a fit to the RPA's screening (on r2SCAN's bands) run on P2O3 (P21) finished: inverse range of the screening = 1.25 Å⁻¹
a fit to the RPA's screening (on r2SCAN's bands) run on AgMg2InS4 (Cm, monoclinic) finished: inverse range of the screening = 1.21 Å⁻¹